Simulation summary

BaSrNI (R3m) / PET-OMAD-S (machine-learned potential) / polycrystalline shear modulus in the Voigt-Reuss-Hill approximation 20.81 GPa / VRH-averaged elastic modulus E 52.98 GPa / single-crystal elastic constant C11 69.91 GPa / single-crystal elastic constant C12 25.18 GPa / single-crystal elastic constant C13 22.44 GPa / single-crystal elastic constant C33 70.65 GPa
ruthenium titanium vanadium oxide (RuTiV$_{2}$O$_{8}$) (Imm2) / MACE-MPA-0 (machine-learned potential) / polycrystalline shear modulus in the Voigt-Reuss-Hill approximation 80.70 GPa / VRH-averaged elastic modulus E 213.6 GPa / Poisson's ratio (Hill) 0.323 / polycrystalline longitudinal sound velocity 7.911 km s⁻¹ / speed of sound (shear waves, polycrystal) 4.044 km s⁻¹ / Debye temperature from elastic constants 613.6 K
MgYGaSnN$_{4}$ (Pm) / PET-OMat-S (machine-learned potential) / polycrystalline shear modulus in the Voigt-Reuss-Hill approximation 49.01 GPa / VRH-averaged elastic modulus E 129.2 GPa
In2Ga3P2As3 (Cm) / MACE-MPA-0 (machine-learned potential) / polycrystalline shear modulus in the Voigt-Reuss-Hill approximation 29.56 GPa / VRH-averaged elastic modulus E 76.64 GPa
ordered ZnSe$_{0.5}$Te$_{0.5}$ (P-4m2) / PBEsol / polycrystalline shear modulus in the Voigt-Reuss-Hill approximation 25.69 GPa / VRH-averaged elastic modulus E 66.96 GPa / single-crystal elastic constant C11 98.25 GPa / single-crystal elastic constant C12 27.36 GPa / single-crystal elastic constant C13 45.72 GPa
ordered Ge$_{2.5}$Si$_{0.5}$N$_{4}$ (F-43m) / PET-OMat-S (machine-learned potential) / polycrystalline shear modulus in the Voigt-Reuss-Hill approximation 171.8 GPa / VRH-averaged elastic modulus E 409.1 GPa / single-crystal elastic constant C11 378.4 GPa / single-crystal elastic constant C12 141.7 GPa / single-crystal elastic constant C44 220.6 GPa
tantalum niobium nitride (Ta$_{2}$NbN$_{3}$) (P-6) / PET-MAD-S 1.6 (machine-learned potential) / polycrystalline shear modulus in the Voigt-Reuss-Hill approximation 167.9 GPa / VRH-averaged elastic modulus E 417.6 GPa / single-crystal elastic constant C11 475.2 GPa / single-crystal elastic constant C12 214.0 GPa / single-crystal elastic constant C13 115.7 GPa / single-crystal elastic constant C33 597.9 GPa
ordered W$_{0.5}$Mo$_{0.5}$N (Cc) / SevenNet-0 (machine-learned potential) / polycrystalline shear modulus in the Voigt-Reuss-Hill approximation 140.4 GPa / VRH-averaged elastic modulus E 373.5 GPa / Poisson's ratio (Hill) 0.330 / polycrystalline longitudinal sound velocity 6.705 km s⁻¹ / speed of sound (shear waves, polycrystal) 3.375 km s⁻¹ / Debye temperature from elastic constants 516.7 K
niobium molybdenum nitride (NbMoN$_{2}$) (P3m1) / PET-OMat-S (machine-learned potential) / polycrystalline shear modulus in the Voigt-Reuss-Hill approximation 191.8 GPa / VRH-averaged elastic modulus E 479.0 GPa / single-crystal elastic constant C11 488.7 GPa / single-crystal elastic constant C12 195.7 GPa / single-crystal elastic constant C13 205.1 GPa / single-crystal elastic constant C33 707.1 GPa
intermetallic Ru$_{2}$RhNi (Pmmm) / PET-OMat-S (machine-learned potential) / polycrystalline shear modulus in the Voigt-Reuss-Hill approximation 137.9 GPa / VRH-averaged elastic modulus E 350.7 GPa / Poisson's ratio (Hill) 0.272 / polycrystalline longitudinal sound velocity 6.194 km s⁻¹ / speed of sound (shear waves, polycrystal) 3.469 km s⁻¹ / Debye temperature from elastic constants 486.7 K
cubic diamond (C) / PET-OMat-S (machine-learned potential) / polycrystalline shear modulus in the Voigt-Reuss-Hill approximation 493.2 GPa / VRH-averaged elastic modulus E 1066 GPa / single-crystal elastic constant C11 1000 GPa / single-crystal elastic constant C12 136.3 GPa / single-crystal elastic constant C44 538.9 GPa / Poisson's ratio (Hill) 0.081 [experiment: shear modulus = 532.23 GPa (cubic, 298 K), Young's modulus = 1200 GPa (diamond, approximate value), C11 = 1100 GPa (diamond, single crystal, accuracy about 10 per cent, diffuse X-ray scattering), C12 = 130 GPa (diamond), C44 = 574 GPa (diamond, single crystal, 300 K, inelastic X-ray scattering), Poisson's ratio = 0.0704 (cubic, 298 K)]
ordered Hg$_{0.5}$Mg$_{0.5}$Se (P3m1) / PBEsol / polycrystalline shear modulus in the Voigt-Reuss-Hill approximation 13.56 GPa / VRH-averaged elastic modulus E 37.25 GPa / single-crystal elastic constant C11 69.84 GPa / single-crystal elastic constant C12 43.60 GPa / single-crystal elastic constant C13 34.85 GPa